Calculated properties

r2SCAN+rVV10 gives a shorted capacitor of wurtzite GaN (0001) between Mo(110) electrodes (8 cation planes thick, bcc Mo strained to fit the film, abrupt single-domain model, planes counted from the interface that the polarization points away from) (remark: not checked against measurements) a local density of states at the Fermi energy in cation plane 7 of 0.012 per eV per cation and a local density of states at the Fermi energy in cation plane 8 of 0.048 per eV per cation.